First-principles data

RhIn7 (P21/c), no spin by DFT-r2SCAN → density 7.90 g/cm³, cohesive energy 2.97 eV/atom, states at Fermi level 0.37 per eV per atom
RaSiCl6 (R-3m, rhombohedral) by DFT-r2SCAN → energy of formation -1.8 eV/atom
γ-Na2BeF4 (Pnma, orthorhombic) by r2SCAN+rVV10 → net moment 0.0 μB/atom
wurtzite MgSe (P63mc) by evGW0 from r2SCAN → least direct gap by evGW0 4.82 eV; vs observed: MgSe (zinc blende, F-43m): band gap = 4.05 eV (300 K)
CaBr2·H2O (Imm2, orthorhombic) by r2SCAN+rVV10 → change of the mean refractive index with pressure 14.71 10⁻³ per GPa, largest stress-optic coefficient 23.08 per TPa, largest acousto-optic figure of merit for longitudinal sound 11.2 10⁻¹⁵ s³/kg
ScTeCl (Cmcm, orthorhombic) by DFT-HSE06 → theoretical band gap 0.9 eV
Ga2TeSe2 (I41md, tetragonal) by derived from G0W0 from r2SCAN → theoretical mismatch between the G0W0 gap and 2.3 eV 0.71 eV
LiAcSbH (P3m1, trigonal) by DFT-r2SCAN → net moment 0.0 μB/atom
rubidium zinc telluride (Rb6ZnTe4) (P63mc, hexagonal) by r2SCAN+rVV10 → net moment 0.0 μB/atom
elpasolite Cs2NaLuF6 by DFT-r2SCAN → electronic permittivity 2.25, lowest optical vibration at Γ 73 cm⁻¹, highest vibration at Γ, with the longitudinal shift 479 cm⁻¹
zirconium thallium antimonide (Zr5Tl3Sb) (P63/mcm, hexagonal) by a learned potential, Reuss's bound at 300 K, on a structure that the potential relaxed and DFT didn't → Reuss bulk modulus at 300 K by a learned potential 99.7 GPa
silver barium tin telluride (Ag2BaSnTe4) (I222, orthorhombic) by r2SCAN+rVV10 → theoretical band gap 0.0 eV
NaICl4 (C2/m, monoclinic) by DFT-r2SCAN → density 2.75 g/cm³, energy above competing phases 30 meV/atom, cohesive energy 2.12 eV/atom
TlBAs2 (I-42d, tetragonal) by r2SCAN, harmonic → lowest optical phonon at Γ (negative if imaginary) by r2SCAN 55 cm⁻¹, highest phonon at Γ without the LO shift by r2SCAN 552 cm⁻¹, lowest phonon among the waves that double the cell (negative if imaginary) by r2SCAN 42 cm⁻¹, most imaginary phonon (negative, or 0 if there is none) by r2SCAN 0 cm⁻¹, top of the phonon spectrum by r2SCAN 563 cm⁻¹, mean phonon frequency by r2SCAN 241 cm⁻¹
simmonsite Na2LiAlF6 by PBE0 → energy of formation -3.3 eV/atom
Cs3SbSe3 (P213, cubic) by r2SCAN+rVV10 → frequency of the strongest Raman line 217 cm⁻¹, scattering efficiency of the strongest Raman line above 50 cm⁻¹ 460.9 10⁻⁹ per cm and steradian, scattering efficiency of all the Raman lines above 50 cm⁻¹, longitudinal ones aside 1446.0 10⁻⁹ per cm and steradian, share of the strongest Raman line in the spectrum's area 32 %, highest vibration at Γ, without the longitudinal shift 220 cm⁻¹
Rb6MoN4 (P63mc) by DFT-HSE06 → theoretical least direct gap 1.34 eV
thallium copper titanium telluride (Tl2Cu2TiTe4) (C222, orthorhombic), temperature: 300 by r2SCAN+rVV10 → share of the heat-carrying phonons' scattering that is by four-phonon collisions at 300 K by the Boltzmann equation in r2SCAN 30 %, free path beyond which half of the heat is carried at 300 K by the Boltzmann equation in r2SCAN 2.4 nm
lithium copper sulfide (LiCu3S8) (R-3, rhombohedral) by r2SCAN, for the best-conducting or the mean polarisation → energy of the lowest plasmon for the best-conducting or the mean polarisation 1.96 eV
sodium cerium phosphide (Na2CeP2) (P-3m1, trigonal), temperature: 600, doping: 21 by DFT-r2SCAN → conductivity mass with 10²¹ electrons per cm³ at 600 K 80.62 mₑ, complexity factor with 10²¹ electrons per cm³ at 600 K 0.1, peak power factor with electrons at 600 K for 10 fs along the best axis 7.1 μW/(cm K²), conductivity mass with 10²¹ holes per cm³ at 600 K 2.12 mₑ, complexity factor with 10²¹ holes per cm³ at 600 K 4.7, peak power factor with holes at 600 K for 10 fs along the best axis 83.7 μW/(cm K²)
half-Heusler LuPtSb by r2SCAN+rVV10, averaged at 300 K → mean hole mass 0.21 mₑ
barium indium oxide (Ba3In2O6) (I4/mmm, tetragonal), temperature: 300 by Boltzmann equation in PET-MAD, on a structure that the potential relaxed and DFT didn't → mean lattice thermal conductivity at 300 K by the Boltzmann equation in a learned potential 2.65 W/(m K), lattice thermal conductivity in its best direction at 300 K by the Boltzmann equation in a learned potential 2.99 W/(m K), lattice thermal conductivity in its worst direction at 300 K by the Boltzmann equation in a learned potential 1.99 W/(m K), ratio of the best direction's lattice thermal conductivity to the worst's at 300 K by the Boltzmann equation in a learned potential 1.50, mean lattice thermal conductivity with one isotope of each element at 300 K by the Boltzmann equation in a learned potential 2.66 W/(m K), mean width of the phonons, as a share of their frequency, at 300 K by the Boltzmann equation in a learned potential 4.1 %
lead zirconium titanium oxide (Pb2ZrTiO6) (P4mm, tetragonal) by crystal optics for second-harmonic generation (r2SCAN's bands, shifted to HSE06's gap) → shortest phase-matched harmonic 609 nm, birefringence at 1064 nm 0.065
rubidium oxide (Rb2O2) (Immm, orthorhombic) by DFT-HSE06 → theoretical least direct gap 3.56 eV